Computed values

* reaction Ir(C2H4)2(Cp)* + O* → Ir(cyclo[CCHCHCHCH])(C2H4)2* + OH* on Ir(211) precovered with 7.7 O per nm², surface cell area 1.82 nm²: rev-vdW-DF2 (remark: the barrier may be too high, as the path starts above the reactants' lowest state) C–H distance in the transition state, breaking bond 1.37 angstrom, H···O distance in the TS geometry (bond making) 1.25 angstrom, TS imaginary mode frequency with a frozen slab (absolute value) 1300 cm^-1, net adsorbate charge at the transition state from Bader analysis 0.05 e, ZPE correction to the forward barrier -0.15 eV
* loss of one H atom from adsorbed CHCHCHC to the Rh(100) surface, leaving CCHCHC* and H*: rev-vdW-DF2 C–H distance in the transition state, breaking bond 1.48 angstrom, TS imaginary mode frequency with a frozen slab (absolute value) 693 cm^-1, net adsorbate charge at the transition state from Bader analysis -0.68 e, ZPE correction to the forward barrier -0.14 eV